| Compound | Space group | System | Functional | Remark | Result |
|---|---|---|---|---|---|
| ordered Sn0.5Ge0.5O2 | Cmmm, orthorhombic | (010) facet, film thickness 10.0 Å | rigid-ion Morse (force field) | - | specific surface energy 1.95 J m⁻² |
| CdCl2 | Pnnm, orthorhombic | (001) facet, film thickness 3.9 Å | PET-OMat-S (machine-learned potential) | - | specific surface energy 0.07 J m⁻² |
| Ge2N2O | Cmc2_1, orthorhombic | - | DFT-PBEsol | doubtful | heat of formation -0.62 eV per atom |
| ordered Cd0.5Zn0.5Se | R3m, rhombohedral | (11-20) facet, film thickness 6.2 Å | PBEsol+D3(BJ) | - | E_vac − E_VBM 5.57 eV |